First-principles data

- GaN, magnesium–vacancy defect pair (MgGa–VN), charge +1, spin 1/2, about Cs symmetry, nucleus: N with 4 Ga at 1.90 to 1.97 Å, 1.9 Å from the atom with the most spin, mean of 2 alike: DD-PBE0 on HSE06 geometries (remark: this charge is never the stable one) isotropic ¹⁴N hyperfine coupling a 5.29 MHz, axial ¹⁴N hyperfine coupling b (A∥ = a + 2b) 1.62 MHz, quadrupole coupling eQVzz/h of ¹⁴N 0.72 MHz, net spin on the atom (in its Voronoi cell) 0.031 electrons